Simulation summary

* V<sub>4</sub>N (Pm-3m): SevenNet-0 (machine-learned potential) heat of formation -0.6 eV atom⁻¹
* CaAg6Pb2 (P4/mmm): GGA-PBEsol lowest zone-center optical phonon frequency (negative if imaginary) 47.73 cm⁻¹